BaInAuGe₂ (I4mm) was studied in rev-vdW-DF2, where its N(E) within ~0.4 eV of E_F equals 0.364 states/eV per atom. Within HSE, the (0 0 1) facet of ZrCo₄Ge₆ (I4̄2m) (12.8 Å thick) is found to have a computed E_g of 0.00 eV. Sc₈PTe₃S₃ (R3̄m) was studied in GGA-PBEsol, where its N(E) within ~0.4 eV of E_F equals 0.508 states/eV per atom. Within r2SCAN+SOC, neutral V(Ti) (site 2 of 2) in Ti₄Pd₅Zn (P4/mmm) (40 atoms per supercell, pure elements as reference) (remark: doubtful: it includes the strain energy of another functional's geometry) is found to have a formation energy E_f of 1.78 eV.